According to r²SCAN+rVV10, the band of the O-H stretch of hydrogen-bonded OH bonded to Si (the lower in wavenumber of 2 such; one mode per cell) at the reacting site after the step O-H* + O-Ru(C5H5)* → (O)2Ru* + CpH (earlier: RuCp2 binds at O-H and loses Cp as CpH) on amorphous SiO2 surface model (OH coverage = 4.1 nm⁻²) (1.5 nm² cell) (remark: one small patch, and a learned potential made the glass; the product may have lower forms) has a mean internuclear distance r of the bonds taking part in the stretch of 0.978 Å, an axial component of the bond's Cartesian interatomic force constant of 41.4 eV/Å² and a dHB(H···O) of 1.72 Å.